Q: What does PBEsol give for CoPt2NiSi4 (Pm) (-3% axial strain in the [001] direction)?
A: The maximum first-shell bond length around cobalt is 2.419 Å and the mean ε_trans is 1.046 %.

Task: estimate the LDA result for Co4Ni3Cu (Pmmm) (-1.5% uniaxial strain along [010]).
Answer: maximum first-shell bond length around cobalt 2.454 Å and mean ε_trans 0.541 %

Q: What does PBEsol give for Fe7Co (P2/m) (-3% axial strain in the [010] direction)?
A: The maximum first-shell bond length around cobalt is 2.437 Å and the mean ε_trans is 0.979 %.

Task: estimate the PBEsol result for ScRh3Co3P4 (Pm) (-2.4% axial strain in the [010] direction).
Answer: maximum first-shell bond length around cobalt 2.799 Å and mean ε_trans 0.806 %

Q: What does PBEsol give for CoAg2Cu (Pmm2) (biaxially strained by +3% in the (001) plane)?
A: The maximum first-shell bond length around cobalt is 2.758 Å and the (001) out-of-plane strain is -2.962 %.

Q: What does PBE give for Mn3CoNi4 (Cmmm) (biaxially strained by +0.8% in the (001) plane)?
A: The maximum first-shell bond length around cobalt is 2.669 Å and the (001) out-of-plane strain is -0.631 %.

Q: What does PBEsol give for FeCoNi2 (Pmm2) (biaxially strained by +1.6% in the (010) plane)?
A: The maximum first-shell bond length around cobalt is 2.508 Å and the (010) out-of-plane strain is -1.798 %.

Q: What does PBEsol give for Fe3CoNi (Fmm2) (-2.4% biaxial strain in the (100) plane)?
A: The maximum first-shell bond length around cobalt is 2.425 Å and the (100) out-of-plane strain is 4.262 %.

Q: What does PBE give for Co3NiSi8 (Pmmm) (+1% axial strain in the [001] direction)?
A: The maximum first-shell bond length around cobalt is 2.339 Å and the mean ε_trans is -0.322 %.

Q: What does LDA give for monoclinic cobalt monogermanide (biaxially strained by +0.8% in the (001) plane)?
A: The maximum first-shell bond length around cobalt is 2.659 Å and the (001) out-of-plane strain is -0.505 %.

Q: What does LDA give for Ru3Co5 (Pmm2) (+1.5% biaxial strain in the (010) plane)?
A: The maximum first-shell bond length around cobalt is 2.627 Å and the (010) out-of-plane strain is -0.888 %.

Q: What does PBEsol give for FeCoMnNi (Pmmm) (-2% axial strain in the [100] direction)?
A: The maximum first-shell bond length around cobalt is 2.469 Å and the mean ε_trans is 0.743 %.

Q: What does PBEsol give for CoPd (Cmmm)?
A: The maximum first-shell bond length around cobalt is 2.663 Å.

Task: estimate the PBEsol result for Co4Pt3Pd (Pmmm).
Answer: maximum first-shell bond length around cobalt 2.663 Å

Q: What does PBEsol give for IrCo2NiAl4 (Pmmm) (biaxially strained by -1.5% in the (001) plane)?
A: The maximum first-shell bond length around cobalt is 2.475 Å and the (001) out-of-plane strain is 2.225 %.

Q: What does r2SCAN give for RuCo2NiSi8 (C2/m) (biaxially strained by -1% in the (100) plane)?
A: The maximum first-shell bond length around cobalt is 2.320 Å and the (100) out-of-plane strain is 0.961 %.